With RPBE, we obtain for ScCu2 in I4/mmm (at 15 GPa) (remark: without LO-TO splitting) a highest-frequency Γ mode without LO–TO splitting of 308 1/cm. With DFT-HSE06, we obtain for Mg2CaHgO4 in R3m (at a pressure of 5 GPa) a calculated VBM–CBM gap of 2.61 eV. Calculations on ordered PbSn2Se1.5Te1.5 in P2/m with DFT-PBEsol yield a cell volume per atom of 29.4 Å^3/atom. With DFT-r2SCAN, we obtain for KBiRu2O6 in Imm2 (uniaxially strained by -4.5% along [001]) a cell volume per atom of 12.0 Å^3/atom. With DFT-PBEsol, we obtain for a sheet of Sb3In2GaSe6Te3 an a of 6.932 Å, a mean NN distance of 2.774 Å and a height difference Δz between the highest and lowest atoms of 6.641 Å. Calculations on NiAuSn8 in C222 (+2% biaxial strain in the (001) plane) with DFT-PBE yield a cell volume per atom of 25.9 Å^3/atom. Calculations on Co2Zn2Ta2O9 in P-3c1 with PBE+U yield an a of 5.222 Å and a unit-cell parameter c of 14.31 Å. With SevenNet-l3i5 (machine-learned potential), we obtain for ordered Ge0.7Si0.3 in R3m ((11-20) in-plane biaxial strain of +1%) a strain energy E_s of 1.767 meV per atom and an average of the two in-plane principal stresses (tension taken as positive) of 1.237 GPa. With DFT-PBE, we obtain for AgLiClBr in P3m1 ((10-10) in-plane biaxial strain of +3%) a cell volume per atom of 26.9 Å^3/atom. Calculations on HgZnS2 in P63mc with DFT-PBEsol yield a ΔE_f of -0.46 eV/atom. With PET-OMat-S (machine-learned potential), we obtain for Ta2CoCu in Amm2 (remark: doubtful: it relaxed to a cell whose proportions differ from the given one's by over 8%) a cell volume per atom of 14.7 Å^3/atom. Calculations on NiTi2 in Fm-3m with MACE-MPA-0 (machine-learned potential) yield a lowest zone-center optical phonon frequency (negative if imaginary) of 173.0 1/cm. With DFT-PBEsol, we obtain for ordered Zr0.25Ti0.75Si in Pm ((001) in-plane biaxial strain of +3.6%) a longest Ti–X distance (X = first-shell neighbor) of 2.826 Å and a strain perpendicular to the (001) plane of -2.914 %. With SevenNet-l3i5 (machine-learned potential), we obtain for Zr3SiO8 in P4/mmm a cell volume per atom of 10.5 Å^3/atom. With DFT-r2SCAN, we obtain for LuAlTiO5 in Amm2 (at 6 GPa) a cell volume per atom of 11.8 Å^3/atom. With PET-OMat-S (machine-learned potential), we obtain for Zr2CdP2 in P4mm (at 10 GPa) a cell volume per atom of 22.0 Å^3/atom.